[transition-state theory on rev-vdW-DF2//r2SCAN+rVV10] Si(100)-2×1 fully covered by H–Si–Si–NH2 dimers with the same orientation along the row, reaction Si-H* + Hf(NEtMe)4 → Si-Hf(NEtMe)3* + HNEtMe (Hf(NEtMe)4 = tetrakis(ethylmethylamido)hafnium), supercell area 1.18 nm², p_gas = 10 Pa (remark: this method missed its lab check on sticking probabilities; a lower path may exist; crowded by its periodic images; with estimated vibrations): log10(k/s⁻¹) from the adsorbed state at 250 °C = 3.4
[r2SCAN+rVV10] bare (110) face of tungsten, reaction Si(OH)(OtBu)3 → Si(OH)(OtBu)2* + OtBu* (Si(OH)(OtBu)3 = tris(tert-butoxy)(hydroxy)silane) at a full inhibitor layer of (dimethylamino)trimethylsilane (bound by SiMe3(NMe2) → SiC5H14N* + ½ H2; 2.0 per nm²), less one molecule per cell,, 1.48 nm² of surface per supercell (remark: an unconfirmed saddle): Si–O distance between the reacting atoms in the transition state = 2.26 Å, Si–W distance between the reacting atoms in the transition state = 2.77 Å, O–W distance between the reacting atoms in the transition state = 2.17 Å
[transition-state theory on optB88-vdW//r2SCAN+rVV10] pristine TiN(100), WCl5 adsorbed on a full inhibitor layer of bis(dimethylamino)dimethylsilane (bound by SiMe2(NMe2)2 → SiC4H12N* + C2H6N*; 1.1 per nm²), 1.78 nm² of surface per supercell (remark: not checked against measurements; with estimated vibrations): Arrhenius activation energy of molecular desorption at 400 °C = 2.79 eV, log10 of the first-order rate constant for molecular desorption in s⁻¹ at 250 °C = -8.2, log10 of the first-order rate constant for molecular desorption in s⁻¹ at 400 °C = -2.2, log10 of the first-order rate constant for molecular desorption in s⁻¹ at 550 °C = 1.6
[optB88-vdW//r2SCAN+rVV10] a-Al2O3 (F coverage: 7.2 nm⁻²), reaction Hf(OtBu)4 → Hf(OtBu)3* + OtBu* (Hf(OtBu)4 = tetrakis(tert-butoxo)hafnium), 2.22 nm² of surface per supercell (remark: r2SCAN+rVV10 missed its lab check on barriers; a higher saddle may lie on the way; an unconfirmed saddle; one patch of a glass that a learned potential made; the slab has a lower form): ETS − E(separated reactants) = -2.62 eV
[rev-vdW-DF2//r2SCAN+rVV10] bare Cu(111), reaction Ru(tmm)(CO)3 → Ru(CO)3* + tmm* (Ru(tmm)(CO)3 = tricarbonyl(trimethylenemethane)ruthenium) at a full inhibitor layer of butyltrihydroxysilane (bound by Si(nBu)(OH)3 → SiC4H11O3* + ½ H2; 5.4 per nm²), 1.48 nm² cell (remark: not checked against measurements; a surface atom is drawn up, over an unknown barrier; from a constrained structure, not a true saddle; its electronic state is in doubt; the reference layer relaxed to a lower form): ETS − E(separated reactants) = 3.86 eV, barrier height measured from the adsorbed state = 4.08 eV, ETS(inhibited) − ETS(uninhibited), each at its best site = 3.86 eV
[r2SCAN+rVV10] bare Ru(0001), reaction Hf(MeCp)2Me2 → C14H19Hf* + H* (by C-H scission; Hf(MeCp)2Me2 = dimethylbis(methylcyclopentadienyl)hafnium), 1.57 nm² cell (remark: this method missed its lab check on barriers; a higher saddle may lie on the way; a lower path may exist): ETS − E(separated reactants) = -2.72 eV
[r2SCAN+rVV10] amorphous-like RuO2 layer on Ru(0001) with 3.8 surface OH per nm² (modelling Ru's native oxide), reaction MoO2Br2 → MoO2Br* + Br*, 1.57 nm² of surface per supercell (remark: this method missed its lab check on barriers; one patch of a glass that a learned potential made; the saddle may be that of another motion): ETS − E(separated reactants) = -1.08 eV
[r2SCAN+rVV10] amorphous Si2N2O with 1.7 NH2, 3.4 OH and 3.4 NH per nm², reaction O-H* + RuCp2 → O-Ru(C5H5)* + CpH (RuCp2 = bis(cyclopentadienyl)ruthenium), 1.18 nm² cell (remark: one patch of a glass that a learned potential made; the slab has a lower form): Bader charge on the reacting H atom in the transition state = 0.31 e, Bader charge on the reacting Ru atom in the transition state = 0.81 e